## MgZnCl4 in P-4m2, +2% uniaxial strain along [110]
r2SCAN+D3(BJ) results
remark: doubtful
hole effective mass (harmonic mean over directions): 1.779 mₑ

## silica (SiO2) in C222_1
GGA-PBEsol results
remark: doubtful
hole effective mass (harmonic mean over directions): 2.438 mₑ

## HfSnS3Se in P3m1
optB88-vdW results
hole effective mass (harmonic mean over directions): 0.316 mₑ

## ordered Ga0.75Al0.25P in Cm, biaxially strained by +1% in the (010) plane
MS2 results
hole effective mass (harmonic mean over directions): 0.287 mₑ

## Ga3Se2S, nanosheet
r²SCAN results
remark: doubtful
hole effective mass (harmonic mean over directions): 3.761 mₑ

## SnCSi2O8 in Cmmm
GGA-PBEsol results
remark: doubtful
hole effective mass (harmonic mean over directions): 1.848 mₑ

## Sr3SbCl3 in Pm-3m
PBE+D3 results
hole effective mass (harmonic mean over directions): 0.330 mₑ

## BiInSe2Te in R3m
LDA results
remark: doubtful: the gap is so narrow that the bands may be inverted
hole effective mass (harmonic mean over directions): 0.240 mₑ

## ordered Mo0.5W0.5O3 in P4mm
LAK results
remark: doubtful
hole effective mass (harmonic mean over directions): 1.610 mₑ

## W5S6Se4 in Cm, -2.4% biaxial strain in the (001) plane
LDA results
hole effective mass (harmonic mean over directions): 0.751 mₑ

## Sr2OSe in R-3m
GGA-PBE results
hole effective mass (harmonic mean over directions): 0.532 mₑ

## titanium dioxide (TiO2) in Fd-3m, biaxially strained by -2.4% in the (001) plane
LAK results
remark: doubtful
hole effective mass (harmonic mean over directions): 1.357 mₑ
measured: unstrained TiO2 (anatase, I41/amd): hole mass = 0.8 m_e (298 K)

## Ga2AlSbAs2 in Cm, biaxially strained by -2% in the (001) plane
LDA results
hole effective mass (harmonic mean over directions): 0.117 mₑ
E(ε) − E(0): 7.845 meV/atom
⟨σ_∥⟩ (tension positive): -2.668 GPa

## scandium aluminate (ScAlO3) in Cm
GGA-PBE results
hole effective mass (harmonic mean over directions): 3.220 mₑ

## PbZnO2 in P4mm, +1.2% [110] uniaxial strain
mBJ results
remark: doubtful
hole effective mass (harmonic mean over directions): 0.943 mₑ

## BiIn3O6 in R3
GGA-PBE results
hole effective mass (harmonic mean over directions): 2.465 mₑ

## Mg3Hg2ZnSe6 in P3m1
GGA-PBE results
hole effective mass (harmonic mean over directions): 0.257 mₑ
Hill shear modulus: 15.48 GPa
polycrystalline Young's modulus (Hill): 41.68 GPa
C11: 66.28 GPa
C12: 36.53 GPa

## PbSrTiZrO6 in F-43m
GGA-PBEsol results
remark: doubtful
hole effective mass (harmonic mean over directions): 1.428 mₑ

## KAlGeO4 in P31c, on the lattice of KAlSiO4
GGA-PBEsol results
remark: doubtful
hole effective mass (harmonic mean over directions): 2.193 mₑ

## Ga4SiO8 in C2/m, at p = 1.5 GPa
r²SCAN results
remark: doubtful
hole effective mass (harmonic mean over directions): 4.386 mₑ

## Ga2CS in R3m, -2% [0001] uniaxial strain
MS2 results
hole effective mass (harmonic mean over directions): 0.280 mₑ
E(ε) − E(0): 3.360 meV/atom
uniaxial tensile stress (negative in compression): -3.143 GPa

## ordered Ge0.5Si0.5O2 in I4_1md
r²SCAN results
hole effective mass (harmonic mean over directions): 1.323 mₑ

## ordered GaTe0.25Se0.75 in P3m1, +0.5% [0001] uniaxial strain
r2SCAN+D3(BJ) results
hole effective mass (harmonic mean over directions): 0.227 mₑ

## Ba3HfZr2O9 in P4/mmm
GGA-PBE results
remark: doubtful
hole effective mass (harmonic mean over directions): 1.212 mₑ

## ScBiSb2S6, sheet
GLLB-SC results
hole effective mass (harmonic mean over directions): 1.045 mₑ

## ordered LiCl0.75Br0.25 in Cmmm
LDA results
hole effective mass (harmonic mean over directions): 0.867 mₑ

## Bi2Sb4Te9, nanosheet, ε_biax = +2% in plane
GGA-PBE results
hole effective mass (harmonic mean over directions): 0.954 mₑ
E(ε) − E(0): 5.559 meV/atom
mean in-plane 2D stress (positive = tensile): 1.312 N/m

## Pb2HfTiO6 in P4mm, biaxially strained by -0.75% in the (100) plane
AM05 results
hole effective mass (harmonic mean over directions): 0.541 mₑ

## Mg2SnSiN4 in I-4, biaxially strained by +1% in the (001) plane
PBE+D3 results
hole effective mass (harmonic mean over directions): 1.030 mₑ

## SnLaSbTe4, sheet
GGA-PBE results
hole effective mass (harmonic mean over directions): 0.292 mₑ

## silver indium molybdate (AgInMo2O8) in I-4, at p = 15 GPa
GGA-PBE results
remark: doubtful
hole effective mass (harmonic mean over directions): 6.016 mₑ

## ordered HfS0.25Se1.75 in Cm, +2.4% (100) biaxial strain, out-of-plane dimension fixed
LAK results
hole effective mass (harmonic mean over directions): 0.504 mₑ